Computed values

| crystal | system | theory | remark | result |
|---|---|---|---|---|
| Ta_4 on single-layer MoS2 | energetically preferred flat adsorption geometry | r²SCAN+rVV10 | - | r_min(Ta-Ta) within the cluster 2.66 Å; nearest-neighbour distance to surface S 2.23 Å; cluster net charge from Bader analysis 3.38 e; sum of the Hirshfeld spin moments of the cluster atoms 2.2 Bohr magnetons; adhesion energy from a single-point free-cluster reference at the supported geometry (positive if bound) 8.30 eV |
| Ta3/Cu(111) | energetically preferred flat adsorption geometry | r²SCAN+rVV10 | - | r_min(Ta-Ta) within the cluster 2.54 Å; nearest-neighbour distance to surface Cu 2.58 Å; cluster net charge from Bader analysis 1.24 e; sum of the Hirshfeld spin moments of the cluster atoms 0.9 Bohr magnetons; adhesion energy from a single-point free-cluster reference at the supported geometry (positive if bound) 8.63 eV |
| Ta_5 supported on hydroxylated α-Al2O3 (0001) with 15.3 bridging OH/nm² | lowest-energy 3D or upright configuration | r²SCAN+rVV10 | - | r_min(Ta-Ta) within the cluster 2.52 Å; nearest-neighbour distance to surface O 2.27 Å; cluster net charge from Bader analysis 0.24 e; sum of the Hirshfeld spin moments of the cluster atoms 2.5 Bohr magnetons; adhesion energy from a single-point free-cluster reference at the supported geometry (positive if bound) 3.18 eV |
| a 6-atom Ta cluster on Ru(0001) | lowest heaped or upright form | r²SCAN+rVV10 | - | r_min(Ta-Ta) within the cluster 2.64 Å; nearest-neighbour distance to surface Ru 2.35 Å; cluster net charge from Bader analysis 3.33 e; sum of the Hirshfeld spin moments of the cluster atoms 0.8 Bohr magnetons; adhesion energy from a single-point free-cluster reference at the supported geometry (positive if bound) 25.69 eV |
| Ta_5 on single-layer WS2 | energetically preferred flat adsorption geometry | r²SCAN+rVV10 | the flat form isn't level | r_min(Ta-Ta) within the cluster 2.47 Å; nearest-neighbour distance to surface S 2.38 Å; cluster net charge from Bader analysis 2.49 e; sum of the Hirshfeld spin moments of the cluster atoms 0.9 Bohr magnetons; adhesion energy from a single-point free-cluster reference at the supported geometry (positive if bound) 6.09 eV |
| Ta_2 on single-layer WSe2 | energetically preferred flat adsorption geometry | r²SCAN+rVV10 | the flat form isn't level | r_min(Ta-Ta) within the cluster 2.32 Å; nearest-neighbour distance to surface Se 2.48 Å; cluster net charge from Bader analysis 0.85 e; sum of the Hirshfeld spin moments of the cluster atoms 0.3 Bohr magnetons; adhesion energy from a single-point free-cluster reference at the supported geometry (positive if bound) 2.56 eV |
| 4-atom Ta cluster on the bare TiN(100) surface | energetically preferred flat adsorption geometry | r²SCAN+rVV10 | the program warned about an electronic state | r_min(Ta-Ta) within the cluster 2.56 Å; nearest-neighbour distance to surface N 2.00 Å; cluster net charge from Bader analysis 0.74 e; sum of the Hirshfeld spin moments of the cluster atoms 1.6 Bohr magnetons; adhesion energy from a single-point free-cluster reference at the supported geometry (positive if bound) 11.99 eV |
| a 5-atom Ta cluster on monolayer h-BN | lowest flat-lying form | r²SCAN+rVV10 | - | r_min(Ta-Ta) within the cluster 2.46 Å; nearest-neighbour distance to surface N 2.17 Å; cluster net charge from Bader analysis 1.75 e; sum of the Hirshfeld spin moments of the cluster atoms 1.0 Bohr magnetons; adhesion energy from a single-point free-cluster reference at the supported geometry (positive if bound) 4.76 eV |
| 4-atom Ta cluster on the bare GaN(10-10) surface | energetically preferred flat adsorption geometry | r²SCAN+rVV10 | the flat form isn't level | r_min(Ta-Ta) within the cluster 2.56 Å; nearest-neighbour distance to surface N 1.88 Å; cluster net charge from Bader analysis 2.78 e; sum of the Hirshfeld spin moments of the cluster atoms 1.8 Bohr magnetons; adhesion energy from a single-point free-cluster reference at the supported geometry (positive if bound) 15.44 eV |
| a 4-atom Ta cluster on Si(111), with one CH3 on each top Si atom | lowest flat-lying form | r²SCAN+rVV10 | may include a change of the surface itself | r_min(Ta-Ta) within the cluster 2.40 Å; nearest-neighbour distance to surface H 2.20 Å; cluster net charge from Bader analysis 0.35 e; sum of the Hirshfeld spin moments of the cluster atoms 0.0 Bohr magnetons; adhesion energy from a single-point free-cluster reference at the supported geometry (positive if bound) 1.13 eV |
| 3-atom Ta cluster on the bare TaC(100) surface | energetically preferred flat adsorption geometry | r²SCAN+rVV10 | - | r_min(Ta-Ta) within the cluster 2.57 Å; nearest-neighbour distance to surface C 2.03 Å; cluster net charge from Bader analysis 1.02 e; sum of the Hirshfeld spin moments of the cluster atoms 0.9 Bohr magnetons; adhesion energy from a single-point free-cluster reference at the supported geometry (positive if bound) 11.32 eV |
| 3-atom Ta cluster on bare distorted cubic TaN(100) | energetically preferred flat adsorption geometry | PBEsol | a soft, vacancy-free slab, unlike the real crystal | r_min(Ta-Ta) within the cluster 2.62 Å; nearest-neighbour distance to surface N 1.99 Å; cluster net charge from Bader analysis 0.86 e; sum of the Hirshfeld spin moments of the cluster atoms 0.0 Bohr magnetons; adhesion energy from a single-point free-cluster reference at the supported geometry (positive if bound) 13.12 eV |
| 4-atom Ta nanocluster on a single-layer 1T-HfS2 nanosheet | lowest-energy 3D or upright configuration | r²SCAN+rVV10 | - | r_min(Ta-Ta) within the cluster 2.60 Å; nearest-neighbour distance to surface S 2.46 Å; cluster net charge from Bader analysis 2.23 e; sum of the Hirshfeld spin moments of the cluster atoms 1.3 Bohr magnetons; adhesion energy from a single-point free-cluster reference at the supported geometry (positive if bound) 6.86 eV |